We ran OFR2 on Al$_2$Ir$_4$MgZn in I4/mmm and found that its mean density of states in a window of roughly ±0.4 eV centred on E$_F$ is 0.352 states/eV per atom and its energy of mixing ΔE$_{mix}$ (reference states: Ir$_2$ZnAl and Ir$_2$MgAl, both in space group P4/mmm) is -5.383 meV per atom.
When a (1 0 0)-oriented Hf$_2$Ni$_2$Sn surface in P4$_2$/mnm (10.5 Å film) is calculated with HISS, the mean density of states in a window of roughly ±0.4 eV centred on E$_F$ is 0.457 states/eV per atom.